Calculations on O at a vacancy trap on the Ru sublattice of RuSi (ruthenium monosilicide) (space group Pm-3m, #221) (O neighboring 2 Si and 1 Ru, vacancy creation included, reference states: O2(g) for added O, elemental ruthenium for removed Ru) with r2SCAN+rVV10 on rescaled r2SCAN geometries (remark: not checked against measurements) yield a solution energy (without zero-point energy) of 1.15 eV and a solution energy (with zero-point energy from r2SCAN) of 1.18 eV. With r2SCAN+rVV10, we obtain for the reaction Si-H + H2O → Si-OH + H2 of one molecule with one Si-H bond in silicon-rich hydrogenated amorphous silicon nitride (SiN:H) with 13% H (modelled as Si52N56H16) (at one 1.49 Å bond picked as typical, with the attacked Si bonded to 1 H, 1 N and 2 Si, and the leaving H to 1 Si) (remark: this method missed its lab check on reaction energies; the glass is a bond-switching model) a free energy of reaction (each gas at 1 bar, with the by-product removed to the gas, 25 °C) of -1.00 eV, a free energy of reaction (each gas at 1 bar, with the by-product removed to the gas, 400 °C) of -0.85 eV and a free energy of reaction (each gas at 1 bar, with the by-product removed to the gas, 900 °C) of -0.68 eV. With r2SCAN+rVV10, we obtain for a substrate-free ZrO2 film 7 cation layers thick, cut parallel to the (010) plane of the monoclinic P21/c crystal (bare surfaces) (remark: this method missed its lab check) a change from the bulk in the spacing between cation layers 1 and 2 (counted from the surface, mean of both faces) of -8.0 %, a change from the bulk in the spacing between cation layers 2 and 3 (counted from the surface, mean of both faces) of 1.5 % and a change from the bulk in the spacing between cation layers 3 and 4 (counted from the surface, mean of both faces) of -0.4 %. With harmonic transition-state theory on r2SCAN+rVV10//rev-vdW-DF2, we obtain for the reaction Ta((CH3)3CNH)(NH2)* + H* → Ta(NH2)* + (CH3)3CNH2* on N-terminated ε-TaN(10-11) (remark: the same calculation in rev-vdW-DF2 missed its lab check on barriers) a log10 of the forward rate constant in s⁻¹ (200 °C, per site at unit coverages) of -11.0, a log10 of the forward rate constant in s⁻¹ (300 °C, per site at unit coverages) of -6.6, a log10 of the forward rate constant in s⁻¹ (400 °C, per site at unit coverages) of -3.6 and a log10 of the backward rate constant in s⁻¹ (300 °C, per site at unit coverages) of 4.2.